Simulation summary

surface reaction SiF2CH3* → SiFCH3* + F* on the Ni-terminated δ-Ni2Si(100) surface (axes b < a < c)
functional: optB88-vdW//rev-vdW-DF2
remark: the same calculation in rev-vdW-DF2 missed its lab check
activation barrier from the adsorbed reactant: 0.83 eV

NH3(ads) → NH2(ads) + H(ads) on Mo(110) at a CH2CHCH2 precoverage of 1.8 nm⁻², in-plane cell area 1.12 nm²
functional: rev-vdW-DF2
remark: this method missed its lab check on clean surfaces' barriers
activation barrier from the adsorbed reactant: 0.68 eV
reverse activation barrier from the separately adsorbed products: 1.66 eV
energy of the transition state less that on the clean surface, both relative to the gas: 0.05 eV

elementary step Rh(C2H5)(PF3)2* + * → Rh(C2H4)(PF3)2* + H* on Rh(111)
functional: RPBE//rev-vdW-DF2
activation barrier from the adsorbed reactant: 0.85 eV

the reaction NH2* → NH* + H* on Cu(111)
functional: RPBE//rev-vdW-DF2
activation barrier from the adsorbed reactant: 1.57 eV